Simulation summary

Formula, Symmetry, Case, Theory, Result
platinum tin telluride Pt2SnTe6, "P-3m1, no. 164", -, LDA (VWN), density of states N(E) averaged over approximately E_F ± 0.2 eV 0.489 states/eV per atom
VGe2As, -, "two-dimensional structure, -1% in-plane biaxial strain", r2SCAN+rVV10, density of states N(E) averaged over approximately E_F ± 0.2 eV 0.366 states/eV per atom
BaPbZrNbO6, "Pmmm, no. 47", -, DFT-PBEsol, density of states N(E) averaged over approximately E_F ± 0.2 eV 0.307 states/eV per atom
SbGaP2, "P-4m2, no. 115", -, DFT-PBE, density of states N(E) averaged over approximately E_F ± 0.2 eV 0.446 states/eV per atom; average Fermi velocity 5.191 10⁵ m/s